We ran r²SCAN+rVV10 with HSE06 band edges on an Ar_i center in alpha-MoO3 (in the growth that favours it most, with chemical potentials relative to the elements of 0 eV for Ar) (remark: a lower state may be missing; not converged with the cell's size; the defect may not keep this charge in a larger cell; not checked against measurements) and found that its formation energy with Fermi level at valence band top (charge -1) is 6.79 eV and its formation energy with Fermi level at valence band top (charge -2) is 10.28 eV.
When Bi on Si's site in HfSiO4 (I41/amd) (in the growth that favours it most, with chemical potentials relative to the elements of -1.72 eV for Bi and -7.1 eV for Si) is calculated with r²SCAN with HSE06 band edges + a polaron self-interaction correction (remark: not converged with the cell's size; not checked against measurements), the formation energy with Fermi level at valence band top (charge 0) is 4.70 eV.
We ran r²SCAN+rVV10 with HSE06 band edges + a hydrogenic model with r²SCAN's band mass on a K_i center in hexagonal MoTe2 (in the growth that favours it most, with chemical potentials relative to the elements of -1.86 eV for K) (remark: a lower state may be missing; not converged with the cell's size; not checked against measurements) and found that its formation energy with Fermi level at valence band top (charge 0) is 3.26 eV.
When Au on La's site in rhombohedral LaAlO3 (R-3c) (in the growth that favours it most, with chemical potentials relative to the elements of 0 eV for Au and -8.14 eV for La) is calculated with r²SCAN with HSE06 band edges + a polaron self-interaction correction (remark: a lower state may be missing; not checked against measurements), the formation energy with Fermi level at valence band top (charge +1) is 2.84 eV.
When H on P's site in InAlP2 (P-4m2) (in the growth that favours it most, with chemical potentials relative to the elements of -0.71 eV for H and -0.76 eV for P) is calculated with r²SCAN with HSE06 band edges (remark: an unsure finite-size correction; not checked against measurements), the formation energy with Fermi level at valence band top (charge -3) is 9.47 eV.
We ran r²SCAN with HSE06 band edges on a H_i center in ordered AlSb0.125As0.875 (F-43m) (an ordered alloy, in the growth that favours it most, with chemical potentials relative to the elements of -0.71 eV for H) (remark: a lower state may be missing; not checked against measurements) and found that its formation energy with Fermi level at valence band top (charge +1) is 1.25 eV, its formation energy with Fermi level at valence band top (charge -1) is 2.61 eV and its formation energy with Fermi level in mid gap is 1.78 eV.
When a Ce_Ti center in cubic SrTiO3 (Pm-3m) (in the growth that favours it most, with chemical potentials relative to the elements of -4.6 eV for Ce and -4.5 eV for Ti) is calculated with r²SCAN with HSE06 band edges (remark: not checked against measurements), the formation energy with Fermi level at valence band top (charge 0) is 1.91 eV and the formation energy with Fermi level in mid gap is 1.91 eV.
We ran r²SCAN+rVV10 with HSE06 band edges on Ca on As's site in alpha-As2Te3 (C2/m) (on the 4i site with 3 Te neighbours at a mean 2.67 Å, in the growth that favours it most, with chemical potentials relative to the elements of -3.83 eV for Ca and -0.02 eV for As) (remark: not checked against measurements) and found that its formation energy with Fermi level at valence band top (charge +1) is 1.06 eV, its formation energy with Fermi level at valence band top (charge -1) is 1.14 eV and its formation energy with Fermi level in mid gap is 0.76 eV.